Calculated properties

stibnite antimony trisulfide (Pnma), Ge_Sb, 4c site, 5-fold coordinated by sulfur, average site–S distance 2.70 Å
functional: HSE06 hybrid DFT
shortest Ge–S separation, defect charge +1: 2.19 Å
displacement of Ge from the lattice site in charge state +1: 0.99 Å
shortest Ge–S separation, defect charge -1: 2.37 Å
displacement of Ge from the lattice site in charge state -1: 0.03 Å